r²SCAN ΔSCF on r²SCAN+rVV10 geometries run on clean Mo(110) surface, surface Mo atom (bonded to 10 Mo, and to O of the adsorbate; 0.1 Å above the adsorbate-free surface's top heavy atom) beside intact adsorbed MeOH, surface coverage 0.89 nm⁻² (remark: at best metastable, as a reacted form is lower) finished: Mo 3d5/2 binding energy (referenced to the Fermi level, calibrated to one measured line) = 227.91 eV, ΔEB(Mo 3d5/2) relative to the substrate line = 0.01 eV, initial-state term of ΔEB(Mo 3d5/2) relative to the substrate line = 0.15 eV, final-state contribution to the Mo 3d5/2 core-level shift relative to the substrate peak = -0.14 eV